According to r2SCAN+rVV10 shifted to the HSE06 gap, C₁₃H₁₂N₂O₃ in #2 has a direct optical absorption onset E_onset at 1 μm⁻¹ of 4.69 eV, a theoretical E_onset − Eg of 0.67 eV, a direct optical absorption onset E_onset at 10 μm⁻¹ of 4.99 eV, an α_dir(589 nm) of 0.00 per μm and a maximum theoretical PV efficiency for a 0.5-micrometer-thick absorber (direct absorption only) of 0.0 %.

According to r2SCAN+rVV10, InSbS₃ in #12 has a mdh* of 1.9 m0, a Nv at 300 K of 6.5e+19 per cm³ and a splitting of the top two valence bands of 0.68 eV.

At the r2SCAN+rVV10 level, AuScTe₂ in #113 shows an electron occupation of the 5d subshell per gold atom of 9.7, a DOS-weighted average of E − E_VBM over occupied Au 5d states of -4.53 eV, an electron occupation of the 3d subshell per scandium atom of 1.8, a DOS-weighted average of E − E_VBM over occupied Sc 3d states of -2.70 eV, an electron occupation of the 5s subshell per tellurium atom of 1.8 and a DOS-weighted average of E − E_VBM over occupied Te 5s states of -11.83 eV.

According to r2SCAN + SOC, Ca5Au2N4 in P4/ncc has a magnitude of the valence-band spin splitting of 0.00 meV, a valence-band spin-splitting coefficient α of 0.00 eV Å, a conduction-electron spin splitting of 0.00 meV and a linear spin-splitting coefficient of the conduction band of 0.00 eV Å.